Simulation summary

r2SCAN with spin–orbit coupling predicts that C18H10O4 (P-1) has a spin splitting of the valence band of 0.00 meV, a linear-in-k valence-band spin-splitting parameter of 0.00 eV Å, a SOC-induced conduction-band spin splitting of 0.00 meV and a spin-splitting parameter α of the conduction band of 0.00 eV Å.